Computed values

Task: estimate the ωB97X-D3(BJ) result for gaseous P(NMe2)3 (name: tris(dimethylamino)phosphine).
Answer: smallest phosphorus–nitrogen internuclear separation (central atom to ligand) 1.694 Å, largest P–N separation between centre and ligand 1.734 Å, minimum bond angle θ(N–P–N) 98 deg and θ_max(N–P–N) 110 deg